{"compound": "hydroxylated (1-102)-oriented α-Al2O3 slab with 4.1 singly coordinated and 4.1 bridging OH groups per nm²", "system": "surface Al atom (bonded to 5 O, and to O of the adsorbate; 1.6 Å below the adsorbate-free surface's top heavy atom; one of 2 alike) beside reacted acetylacetone (enol) (split into C5H7O2 (on Al) and H (on O)), adsorbed at an areal density of 0.82/nm²", "method": "r2SCAN ΔSCF on r2SCAN+rVV10 geometries", "remark": "other products may be lower", "Al 2p3/2 BE shift from the substrate signal [eV]": 0.53, "ΔBE_initial(Al 2p3/2) vs. substrate peak [eV]": 0.38, "final-state (screening) contribution to the Al 2p3/2 binding energy shift from the substrate line [eV]": 0.15}